DFT results

compound & system & functional & remark & mean initial-state O 1s binding-energy shift (relative to the same atoms without the defect) [eV] \\
\hline
amorphous oxide with a metal composition of In:Ga:Zn = 4:1:1 & 11 O atoms (those within 4 Å of the defect) at an O vacancy (charge +2; the missing O was bonded to 4 In; nearest metals In at 2.2 Å, In at 2.4 Å, In at 2.5 Å, In at 2.7 Å and In at 3.6 Å) & r2SCAN & not checked against measurements; a learned potential made the glass; without the cell's charged background, about 0.2 eV higher per unit of positive charge & 0.31 \\
amorphous In-Ga oxide (In:Ga = 1:2) & 13 non-hydroxyl O atoms (those within 4 Å of the defect) at interstitial H (charge +1; as a hydroxyl; nearest metals Ga at 2.3 Å, In at 2.4 Å, In at 2.6 Å, Ga at 2.7 Å and In at 2.9 Å) & r2SCAN & not checked against measurements; a learned potential made the glass; without the cell's charged background, about 0.2 eV higher per unit of positive charge & 0.08 \\